Calculated properties

Q: What does LC-ωPBE-D3(BJ)/SMD//B3LYP-D4 give for the reaction in which H2O2 oxidizes the Si-Si bond of the silicon model cluster SiH2(OH)-Si(SiH3)3 in water (extra explicit H2O: 3, etchant: 1 mol/L, reaction type: multistep oxidation) (remark: this method missed its lab check; a structure keeps a stray imaginary mode)?
A: The relative Gibbs energy of intermediate 1 (adduct, 25 °C, separated reactants = 0) is 74.5 kJ/mol.